First-principles data

Ga1 Mn3 [Fm-3m]
functional: DFT-r2SCAN
Mn 3d orbital occupancy per atom: 5.6
Mn 3d-band center vs. E<sub>F</sub> (occupied states): -3.46 eV
Ga 4s orbital occupancy per atom: 1.4
Ga 4s-band center vs. E<sub>F</sub> (occupied states): -7.39 eV
Ga 4p orbital occupancy per atom: 3.2
Ga 4p-band center vs. E<sub>F</sub> (occupied states): -3.38 eV

Cr1 Cu1 K2 S4 [Fddd]
functional: r²SCAN+rVV10
K 3p orbital occupancy per atom: 6.0
K 3p-band center vs. E<sub>F</sub> (occupied states): -13.80 eV
Cu 3d orbital occupancy per atom: 9.6
Cu 3d-band center vs. E<sub>F</sub> (occupied states): -2.76 eV
Cr 3d orbital occupancy per atom: 5.0
Cr 3d-band center vs. E<sub>F</sub> (occupied states): -3.12 eV